Calculated properties

DFT (LDA) predicts that Sr2CuO4 [I4/mmm] (uniaxial strain ε = -1.5% along [001]) has an avg. transverse strain ε_T of 0.392 %.
DFT-r2SCAN gives NiAs-type CrTe (uniaxial strain ε = -1% along [11-20]) an avg. transverse strain ε_T of 0.415 %.